First-principles data

- carbon [No. 227], Rh at a substitutional site (RhC), μ_tot(q = +1) = 0 μB, μ_tot(q = 0) = 1 μB: r2SCAN (remark: this method missed its lab check) transition level above valence band (+1/0) 2.47 eV, transition level below conduction band (+1/0) 1.89 eV
- MgAl2O4 spinel [Fd-3m], Nb on Mg's site: r2SCAN with HSE06 band edges (remark: less sure for a partly filled d or f shell; the host's gap may be too narrow) transition level above valence band (+2/+1) 3.89 eV, transition level below conduction band (+2/+1) 3.29 eV, transition level above valence band (+1/0) 6.18 eV, transition level below conduction band (+1/0) 1.01 eV